HSE06 predicts that KAgSe (space group Cmcm) has a computed bandgap of 2.62 eV.
r²SCAN+U gives Cu₃GeTa₂NbO₁₁ (space group #15) a ΔHf of -2.24 eV/atom.
r2SCAN gives ScTi₃Mo₂C₆ (space group #166) a r2SCAN resistivity of a square wire of width 8 nm at room temperature of 107.9 μΩ·cm.
r²SCAN+U gives pucherite (BiVO₄) a mass density of 6.74 g/cm^3 and an energy above the convex hull of competing phases of 8 meV atom⁻¹. Experimentally, it has a density of 6.63 g/cm³ (pucherite, calculated from unit cell, X-ray).